Computed values

PBEsol gives a neutral F interstitial in CdHgS2 in R3m (28-atom cell, from the pure elements) (remark: doubtful) a ΔE_f of -1.5 eV.